Calculated properties

AuCu5Sn6 in C2/m, +3% biaxial strain in the (010) plane, other dimensions held | PBE | calculated E_gap 0.00 eV
GeSi₂O₆ in C222, #21 | GLLB-SC | calculated E_gap 7.78 eV
MgZnF₄ in Cmmm, #65 | PBE | calculated E_gap 5.09 eV
CaPbZr₂O₆ in P4/mmm, #123 | PBEsol | calculated E_gap 2.86 eV